Computed values

Q: What does DFT-r2SCAN give for orthorhombic PbTiO3 (#57)?
A: The shear elastic modulus is 25 GPa and the modulus of elasticity is 62 GPa.
Experiment gives PbTiO3 (P4mm) a Young's modulus of 81 GPa (298 K).

Q: What does r²SCAN+rVV10 give for monoclinic TeS7 (#14)?
A: The shear elastic modulus is 5 GPa and the modulus of elasticity is 14 GPa.

Q: What does DFT-r2SCAN give for BaHg2(AsO4)2 (C2/m)?
A: The shear elastic modulus is 17 GPa and the modulus of elasticity is 46 GPa.

Task: estimate the r²SCAN+rVV10 result for CsBaBi (Pnma).
Answer: shear elastic modulus 7 GPa and modulus of elasticity 19 GPa

Q: What does DFT-r2SCAN give for orthorhombic NdCo3Ga2 (#65)?
A: The shear elastic modulus is 60 GPa and the modulus of elasticity is 152 GPa.

Task: estimate the DFT-r2SCAN result for monoclinic Nd2AlMoO6 (#14).
Answer: shear elastic modulus 82 GPa and modulus of elasticity 216 GPa

Q: What does DFT-r2SCAN give for orthorhombic Hf6CrMn3Ga2N2 (#74)?
A: The shear elastic modulus is 107 GPa and the modulus of elasticity is 258 GPa.

Q: What does DFT-r2SCAN give for tetragonal Ta4O5 (#141)?
A: The shear elastic modulus is 128 GPa and the modulus of elasticity is 326 GPa.

Task: estimate the DFT-r2SCAN result for trigonal TiV3S4 (#164).
Answer: shear elastic modulus 68 GPa and modulus of elasticity 166 GPa

Task: estimate the DFT-r2SCAN result for tetragonal CoBe2 (#139).
Answer: shear elastic modulus 125 GPa and modulus of elasticity 304 GPa

Q: What does DFT-r2SCAN give for triclinic K3MgHf2Ti2Te10 (#2)?
A: The shear elastic modulus is 15 GPa and the modulus of elasticity is 37 GPa.

Task: estimate the DFT-r2SCAN result for Hf3InN (Cmcm).
Answer: shear elastic modulus 84 GPa and modulus of elasticity 212 GPa

Q: What does r²SCAN+rVV10 give for trigonal Al4Ge3SiSe4 (#156)?
A: The shear elastic modulus is 23 GPa and the modulus of elasticity is 58 GPa.

Task: estimate the DFT-r2SCAN result for CsMoN2 (Fd-3m).
Answer: shear elastic modulus 31 GPa and modulus of elasticity 85 GPa

Task: estimate the DFT-r2SCAN result for hexagonal Zr2W3Mn (#194).
Answer: shear elastic modulus 82 GPa and modulus of elasticity 215 GPa

Q: What does DFT-r2SCAN give for CuMnO2 (C2/m)?
A: The shear elastic modulus is 45 GPa and the modulus of elasticity is 121 GPa.